Formula & System & Method & Remark & net Rh growth per cycle at 200 °C [atoms/nm²] & net Rh growth per cycle at 300 °C [atoms/nm²] & net Rh growth per cycle at 400 °C [atoms/nm²] \\
\hline
thermal ALD of Rh on Rh(111) from Rh(acac)3, then SiH4 & doses: 10 Pa for 2 s then 100 Pa for 10 s, with 5 s purges, acac: acetylacetonate & a mean-field microkinetic model on r2SCAN+rVV10//rev-vdW-DF2 (worse than guessing on published processes) & this model missed its lab check; the model has no sink for the precursor's carbon, so any that stays limits growth; the slab's lower magnetic state isn't used; no growth of Rh, with solid Si favoured; that may be false, as this functional puts deposition too far uphill & 0.00 & 0.00 & 0.00 \\